First-principles data

Crystal	Space group	Case	Method	Remark	sum of C atomic spin populations [electrons]	sum of F atomic spin populations [electrons]	sum of Ga atomic spin populations [electrons]	sum of Si atomic spin populations [electrons]
4H-SiC	P63mc	F on C's site next to Ga on Si's site, 4H polytype, charge +1, spin 1/2, on the hexagonal site of Si and the quasi-cubic site of C, about C1 symmetry	r2SCAN on HSE06 geometries	this charge is never the stable one	0.20	0.12	0.06	0.62